First-principles data

Crystal; Symmetry; Method; Result; experiment
MnAl2O4; I41/amd; HSEsol; "theoretical widest gap near the Fermi level 4.362 eV; theoretical gap between filled and empty levels 4.362 eV; largest spin moment on one atom 4.017 μB"; MnAl2O4 (cubic, Fd-3m): ordered moment 3.91 μB (for Mn, 4.2 K)
TeSe; No. 5; PBE+D3; "theoretical widest gap near the Fermi level 0.487 eV; theoretical gap between filled and empty levels 0.487 eV"; Se0.5Te0.5 (alloy, P3121): optical gap 0.75 eV (approximate, nominal composition, optical absorption)